o-Hf0.5Zr0.5O2 (Pca2₁, polar) with 1.56% of O sites vacant and uncompensated, (001) growth plane, -2% biaxial strain, disorder represented by a single quasi-random Hf16Zr16O63 supercell by r2SCAN+rVV10 (remark: not checked against measurements) → orientationally averaged static dielectric constant, clamped cell 21.5, static dielectric constant perpendicular to the film plane at constant strain 23.1, ε∞ (mean) 5.09, static dielectric constant along the long a axis at fixed strain 18.9, static dielectric tensor component ε22 at constant strain 22.5, clamped static relative permittivity along the polar axis c 23.1
rutile TiO2 with 1 Sn for Ti in 8 formula units, (001) film at +2% biaxial strain, space group P1, the ideal rutile cell's axes a ≤ b, single domain at 0 K and fixed strain by r2SCAN+rVV10 with PBEsol's Born charges and ε∞ (remark: this method missed its lab check; functionals disagree on whether it's polar; the cell is polar, so this may be a frozen ferroelectric's response; undoped rutile TiO2 comes out much too soft) → avg. static dielectric constant κ 240, zero-frequency dielectric constant for E ⊥ film plane 175, static dielectric tensor component εaa 256, static permittivity in the b direction 289, zero-frequency relative permittivity for E ∥ c 175
tetragonal P42/nmc phase of Hf0.5Zr0.5O2 with Ge on 3.12% of the cation sublattice and charge-uncompensated vacancies on 1.56% of the O sublattice, zero stress, one Zr16Hf15GeO63 special quasirandom structure (SQS) by HSE06 (remark: the same calculation in r2SCAN+rVV10 missed its lab check; the tetragonal cell is distorted, and is tetragonal only on average; functionals disagree widely) → orientationally averaged static dielectric constant, clamped cell 33.6, lowest principal clamped static permittivity ε^S 21.3, intermediate principal clamped static permittivity ε^S 37.9, largest eigenvalue of the static dielectric tensor at fixed strain 41.7
polar orthorhombic Hf0.5Zr0.5O2 (space group Pca2_1) with 6.25% of the cations replaced by Ga and 6.25% by Ta, zero stress, one Hf14Zr14Ga2Ta2O64 special quasirandom structure (SQS) by r2SCAN+rVV10 → orientationally averaged static dielectric constant, clamped cell 23.7, static dielectric constant along the long a axis at fixed strain 20.0, static dielectric tensor component ε22 at constant strain 25.9, clamped static relative permittivity along the polar axis c 25.2
anatase phase of TiO2, film orientation: (112), biaxial strain: -0.5%, space group: C2/c, axes: ideal anatase cell with a ≤ b, single domain, fixed strain, 0 K by r2SCAN+rVV10 with PBEsol's Born charges and ε∞ (remark: this method missed its lab check) → avg. static dielectric constant κ 46.7, zero-frequency dielectric constant for E ⊥ film plane 51.3, static dielectric tensor component εaa 56.4, static permittivity in the b direction 56.4, zero-frequency relative permittivity for E ∥ c 27.4
monoclinic P21/c Hf0.5Zr0.5O2 with 3.12% cation-site Ba doping and 1.56% of O sites vacant for charge compensation, in-plane lattice fixed to the polar phase's (111) plane at +3% biaxial strain, most stable orientation of this phase, one Zr16Hf15BaO63 special quasirandom structure by PBEsol (remark: not checked against measurements) → orientationally averaged static dielectric constant, clamped cell 21.1, clamped out-of-plane static dielectric constant, long axis tilted ~55° and 2-fold axis ~55° from the film normal, the normal lying within the obtuse angle 21.6, ε∞ (mean) 5.25, lowest principal clamped static permittivity ε^S 17.2, intermediate principal clamped static permittivity ε^S 22.2, largest eigenvalue of the static dielectric tensor at fixed strain 23.9
monoclinic (P21/c) ZrO2 with Y on 6.25% of the cation sites, compensating vacancies on 1.56% of the O sites and uncompensated vacancies on 1.56% of the O sites, stress-free, one quasi-random Zr30Y2O62 cell by PBEsol (remark: not checked against measurements) → orientationally averaged static dielectric constant, clamped cell 20.3, ε∞ (mean) 5.43, lowest principal clamped static permittivity ε^S 17.2, intermediate principal clamped static permittivity ε^S 20.8, largest eigenvalue of the static dielectric tensor at fixed strain 23.0
monoclinic (P21/c) ZrO2 with Cd on 6.25% of the cation sites and compensating vacancies on 3.12% of the O sites, stress-free, one quasi-random Zr30Cd2O62 cell by LDA → orientationally averaged static dielectric constant, clamped cell 19.0, lowest principal clamped static permittivity ε^S 16.3, intermediate principal clamped static permittivity ε^S 19.9, largest eigenvalue of the static dielectric tensor at fixed strain 20.9